Computed values

Sc₄CTeS (Imma) by r2SCAN → ΔEf -1.1 eV/atom
Ca₂Sr₂SiGe (Imma) by optPBE-vdW → ΔEf -0.5 eV/atom
Sn₂SrAs₂ (R-3m) by HSE06 (remark: doubtful: it includes the strain energy of another functional's geometry) → ΔEf -0.6 eV/atom
Bi₈Mg₄CaBa₃ (I4mm) by optPBE-vdW → ΔEf -0.7 eV/atom